Calculated properties

According to AM05, a neutral Ge vacancy (next to 3 Si and 1 Sn) in SnGe3Si in Cm (30-atom cell) has an average DOS within approximately ±0.4 eV of the Fermi level of 0.229 states/eV per atom.